Within RPBE on rescaled r2SCAN geometries, a single C atom inserted into amorphous TiSi (single model, transition state limiting the easiest long-range path, neighbours Si (1.89 Å), Ti (1.99 Å), Ti (2.00 Å), Ti (2.08 Å), ZPE not included) (remark: not checked against measurements; a site's energy may be too low, if the glass itself settled; a most stable site has a host atom moved to another place, and a lower one may have been missed; for H in metallic glasses such barriers are mostly above the measured ones; a learned potential made the glass) is found to have an E$_{a}$,diff of 2.14 eV.
a single Ar atom inserted into amorphous WSi$_{2}$ (averaged over cells, excluding ZPE) was studied in r2SCAN meta-GGA (remark: not checked against measurements; a site's energy may be too low, if the glass itself settled; a cell of the glass isn't fully settled; the settled glass's own saddles weren't calculated, which makes the barrier unsure; a most stable site has a host atom moved to another place, and a lower one may have been missed; the chain of hops may not join up in DFT; for H in metallic glasses such barriers are mostly above the measured ones; a learned potential made the glass), where its E$_{a}$,diff equals 4.79 eV.
an extra B atom in amorphous Ti35Al15N50 (in one cell, at the highest saddle of the easiest endless path, with nearby atoms N 1.43, N 1.44, Ti 2.23, Ti 2.33, Ti 2.53 Å away, without zero-point energy) was studied in PBEsol on rescaled r2SCAN geometries (remark: not checked against measurements; a site's energy may be too low, if the glass itself settled; a cell of the glass isn't fully settled; the settled glass's own saddles weren't calculated, which makes the barrier unsure; a most stable site has a host atom moved to another place, and a lower one may have been missed; for H in metallic glasses such barriers are mostly above the measured ones; a learned potential made the glass), where its E$_{a}$,diff equals 2.34 eV.
Within r2SCAN meta-GGA, a single Cl atom inserted into amorphous W$_{4}$N (single cell, highest saddle along the lowest-barrier percolating path, neighbours W at 2.25, 2.28, 2.40, 2.47 Å, no ZPE) (remark: not checked against measurements; a most stable site has a host atom moved to another place, and a lower one may have been missed; for H in metallic glasses such barriers are mostly above the measured ones; a learned potential made the glass) is found to have an E$_{a}$,diff of 3.48 eV.